crystal & symmetry & case & method & result \\
\hline
pyrite-type GeN2 & Pa-3 & - & DFT (PBEsol) & lowest optical phonon at the zone centre (negative if imaginary) 217.4 cm⁻¹ \\
Ag$_2$CdGeTe$_2$Se$_2$ & C2 & (100) biaxial strain, ε = -1.5% & r2SCAN meta-GGA & lowest optical phonon at the zone centre (negative if imaginary) 27.15 cm⁻¹ \\
Zr2InN & P63/mmc & +1.5% uniaxial strain along [0001] & HSE06 hybrid DFT & lowest optical phonon at the zone centre (negative if imaginary) 64.07 cm⁻¹ \\
B$_{2}$BaMgO$_{5}$ & #5 & - & r²SCAN+D3(BJ) & lowest optical phonon at the zone centre (negative if imaginary) 117.3 cm⁻¹; mean electronic relative permittivity 2.734; long-wavelength refractive index (mean over directions) 1.654 \\